{"compound": "alpha-quartz GeO2", "space_group": "P3121", "system": "P on Ge's site next to a vacancy of O, charge -1, C1 symmetry, local vibrational mode: the 3rd highest of 7, mostly of atoms other than the defect's P, in a phonon gap", "method": "DFT-r2SCAN", "remark": "its lab check passed, but had no case like this", "isotope shift of the harmonic wavenumber (¹⁸O in place of ¹⁶O at an O 1.58 Å from the defect's P) [cm-1]": -16.0}
{"compound": "reaction Ir(MeCp)(cod)* + O* → Ir(cyclo[C(CH2)CHCHCHCH])(cod)* + OH* on Ir(100)", "system": "cod: 1,5-cyclooctadiene", "method": "harmonic transition-state theory on rev-vdW-DF2", "remark": "this method missed its lab check on barriers; an adsorbate's ring lies on the surface, and has nearly left its metal", "log10 of the backward rate constant in s⁻¹ (300 °C, per site at unit coverages)": -20.7}
{"compound": "one H atom captured in an O vacancy in a-InGaZnO_x (In:Ga:Zn = 3:2:1)", "system": "mean across sites", "method": "HSE06 (relaxed in HSE06) + transition-state theory with r2SCAN prefactors", "remark": "a learned potential made the glass; not checked against measurements; in r2SCAN it would probably ionise first at some sites", "log10 of the lowest-barrier hop's rate per second (charge +1, from H on metal to a hydroxyl, at 100 °C)": -1.9, "log10 of the lowest-barrier hop's rate per second (charge +1, from H on metal to a hydroxyl, at 250 °C)": 2.3, "log10 of the lowest-barrier hop's rate per second (charge +1, from H on metal to a hydroxyl, at 400 °C)": 4.8}
{"compound": "BP", "space_group": "F-43m", "system": "cleavage on the (111) plane, cut between atomic planes 1.96 Å apart, with B outermost on one side and P on the other", "method": "DFT-r2SCAN", "remark": "not checked against measurements; may depend on the slab's thickness", "relaxed work of separation (both faces together, in the 1×1 cell) [J/m²]": 5.00, "rigid work of separation (both faces together, unrelaxed) [J/m²]": 5.68, "rigid work of separation per broken bond [eV]": 3.15}
{"compound": "gaseous NiH(dmamp)", "system": "name: (1-dimethylamino-2-methyl-2-propoxo)hydridonickel", "method": "PBE0-D3(BJ)//ωB97X-D3(BJ)", "remark": "the singlet is spin-contaminated, so the true gap may differ much", "electronic energy of the singlet relative to the triplet [eV]": 0.38}
{"compound": "Si-C bond-breaking step in wet etching of low-k SiCOH (modeled by the Si(OSiH3)2(OH)-CH3 cluster) by aqueous NH2O⁻", "system": "3 added explicit waters, c(etchant) = 1 mol/L, along the associative path", "method": "ωB97M-V/SMD//B3LYP-D4", "remark": "this method missed its lab check; the change with temperature is unreliable; B3LYP-D4 and ωB97M-V disagree, so the saddle may be misplaced", "Gibbs energy barrier at 80 °C (largest rise from the reactants or any minimum reached first) [kJ/mol]": 149.2, "log10 of the Eyring rate per bond in s⁻¹ (80 °C, 1 mol/L of etchant)": -9.2}
{"compound": "pentatitanium trisilicide", "space_group": "P63/mcm, no. 193", "system": "cleavage along the (0001) plane, Mn5Si3-type structure, cut between atomic planes 1.28 Å apart, with Ti outermost on one side and Ti and Si on the other", "method": "RPBE on rescaled r2SCAN geometries", "remark": "not checked against measurements; may be of another magnetic state", "relaxed work of separation (both faces together, in the 1×1 cell) [J/m²]": 3.65, "rigid work of separation (both faces together, unrelaxed) [J/m²]": 3.91, "peak traction (in rigid separation, estimated at r2SCAN's peak opening) [GPa]": 24.6}
{"compound": "anatase-phase TiO2 in which 1 Pb and 2 Ta replace Ti atoms in a cell of 16 formula units", "system": "lowest-energy configuration found, zero stress, space group P1, axes of the ideal anatase cell with a ≤ b", "method": "DFT (LDA)", "remark": "the same calculation in r2SCAN+rVV10 missed its lab check; the cell is polar, so this may be a frozen ferroelectric's response", "soft-mode frequency along a [cm-1]": 239, "soft-mode frequency along b [cm-1]": 239, "soft-mode frequency along c [cm-1]": 264}
{"compound": "P-4m2 phase of GaAlAs2 in which magnesium substitutes for 12.5% of the aluminum atoms (1.4×10²¹ dopants per cm³)", "system": "ordered alloy, periodically repeated neutral dopants, lattice constants fixed at the undoped r2SCAN values, no SOC", "method": "HSE06 on r2SCAN geometries", "remark": "not checked against measurements", "dopant scattering potential for holes (rms matrix element times cell volume, between states 0.78 Å⁻¹ apart and 0.23 eV from the band edge) [eV Å³]": 68}
{"compound": "nickel disilicide(597) surface", "system": "CaF₂ structure, non-reconstructed, cut off-axis from (111), complete Si–Ni–Si sandwich atop each terrace, step-edge termination with the third lowest PBEsol energy midway between the Si-rich and Ni-rich limits, fewest neighbors on Ni (4), 1 fewer Si per edge repeat than bulk and terraces account for", "method": "RPBE on rescaled PBEsol geometries", "remark": "not checked against measurements", "surface energy (chemical potentials midway between the pure elements' limits) [J/m²]": 1.0}
{"compound": "polar orthorhombic (Pca21) Hf0.5Zr0.5O2 with Ba on 6.25% of the cation sites and compensating vacancies on 3.12% of the O sites", "system": "(111) film at 0% biaxial strain, one quasi-random Hf15Zr15Ba2O62 cell", "method": "r2SCAN+rVV10", "density [g/cm³]": 8.079, "effective polar phonon frequency [cm-1]": 296}
{"compound": "InGaZnO4 in the amorphous state", "system": "In atom (neighbours O at 2.08, 2.12, 2.15 and 2.16 Å; nearest metal Zn at 3.12 Å; 2.91 Å from the defect) with the most spin in its sphere at an O vacancy holding one H (charge 0; as H on metal; the missing O was bonded to 3 In; nearest metals In at 2.0 Å, In at 2.2 Å, In at 2.3 Å, Zn at 3.1 Å and In at 3.1 Å)", "method": "HSE06 on r2SCAN geometries", "remark": "not checked against measurements; a learned potential made the glass; the structure isn't a minimum in HSE06; it may ionize in a larger cell; this method's Ga and In couplings were 30 to 70% too small in two measured radicals; the isotropic part lacks core polarization; this form is never the stable one in HSE06", "isotropic ¹¹⁵In hyperfine coupling [MHz]": 2536, "principal ¹¹⁵In hyperfine value (smallest in size) [MHz]": 2463, "principal ¹¹⁵In hyperfine value (middle in size) [MHz]": 2467, "principal ¹¹⁵In hyperfine value (largest in size) [MHz]": 2678}
{"compound": "SiO2 film on Si3N4", "system": "Si atom (bonded to 3 O at 1.65 to 1.67 Å and 1 Si at 2.38 Å; 1.4 Å from the defect's centre; 1.6 Å into the amorphous SiO2 from the interface) at an O vacancy (charge 0; 0.4 Å into the amorphous SiO2 from the interface) in a stack", "method": "r2SCAN ΔSCF on HSE06 geometries", "remark": "atoms' shifts narrowly missed their lab check; one small model of the interface; the frozen core made Si's shifts 12% too large in test molecules", "core-level Si 2p binding-energy shift (relative to the same atom without the defect) [eV]": -0.83}
{"compound": "the gas-phase dissociative ionization e⁻ + Co(CF3)(CO)3 → Co(CO)3 + CF3⁺ + 2 e⁻", "method": "r2SCAN-D4//ωB97X-D3(BJ)", "remark": "not checked against measurements; the double hybrid and the other functionals disagree; a ground state's spin is unsure", "thermochemical threshold energy at 0 K [eV]": 11.11}
{"compound": "quartz (silica)", "space_group": "P3221, no. 154", "system": "Mg_{Si}–Cu_{i} pair, charge +2, spin 3/2, about C1 symmetry, nucleus: O with 2 Si at 1.60 to 1.63 Å, 5.28 Å from the atom with the most spin", "method": "DFT-HSE06", "principal ¹⁷O hyperfine value (smallest in size) [MHz]": 1.45, "principal ¹⁷O hyperfine value (middle in size) [MHz]": 1.53, "principal ¹⁷O hyperfine value (largest in size) [MHz]": -14.6, "core-polarization part of the isotropic ¹⁷O hyperfine coupling [MHz]": 4.36}
{"compound": "beta-gallium oxide", "space_group": "C2/m, no. 12", "system": "Ca_{Ga}–In_{Ga} pair, charge +1, spin 1, on the Ga site with 6 O at a mean 2.00 Å and the Ga site with 6 O at a mean 2.00 Å, about C1 symmetry, nucleus: O with 2 Ga at 1.90 to 2.07 Å and 1 Ca at 2.31 Å, 3.67 Å from the atom with the most spin", "method": "DFT-HSE06", "net p spin on the atom (in its PAW sphere) [electrons]": 0.674}